First-principles data

low-cristobalite SiO2 (101) facet terminated by single silanols at 4.9/nm², C atom (bonded to 3 H and C; one of 5 alike) of intact adsorbed Nb(OEt)5, coverage 0.61 per nm² by HSE06 ΔSCF on r2SCAN+rVV10 geometries (remark: its lab check passed, but had no case like this) → BE(C 1s) relative to E_vac of the surface prior to adsorption (single-line experimental calibration) 289.79 eV
gaseous GaBr3(PMe3), name: tribromo(trimethylphosphine)gallium by ωB97M-V without VV10//ωB97X-D3(BJ) → molecular dipole moment 7.96 D